| formula | symmetry | case | functional | result |
|---|---|---|---|---|
| K₂B₂ZrO₆ | R3̄m, rhombohedral | calcium on the potassium site, substitution level 1/8 | r2SCAN | unit cell dimension a 5.306 Å; unit-cell edge length c 17.02 Å; average distance from the dopant site to its 9 nearest neighbors 2.664 Å; relative variation of the volume per atom -2.133 % |
| Pd3Cu2In | C2/m | Mg substituting for In, 1 in 6 | r2SCAN | unit cell dimension a 4.179 Å; lattice constant b 12.54 Å; unit-cell edge length c 6.618 Å; average distance from the dopant site to its 14 nearest neighbors 2.874 Å; relative variation of the volume per atom -0.691 % |
| A15 Cr₃Pt | - | tin on the platinum site, substitution level 1/8 | r2SCAN | unit cell dimension a 4.654 Å; average distance from the dopant site to its 12 nearest neighbors 2.661 Å; relative variation of the volume per atom 1.184 % |
| LaAuSTe | Pbcm | Br substituting for S, 1 in 8 | r2SCAN | unit cell dimension a 6.554 Å; lattice constant b 7.810 Å; unit-cell edge length c 8.117 Å; mean distance between the dopant and the closest atom 3.167 Å; relative variation of the volume per atom 1.125 % |